Calculations on an O atom (bonded to 2 In and 2 Ga; 3.52 Å from the defect) at an O vacancy (charge +2; the missing O was bonded to 2 In, 1 Ga and 1 Zn; nearest metals In at 2.3 Å, In at 2.3 Å, Zn at 2.5 Å, Ga at 2.9 Å and Ga at 3.2 Å) in amorphous form of InGaZnO<sub>4</sub> with HSE06 on r2SCAN geometries (remark: such values missed their lab check; a learned potential made the glass; the sign means little, as η is near 1) yield a ¹⁷O C_Q of 2.80 MHz.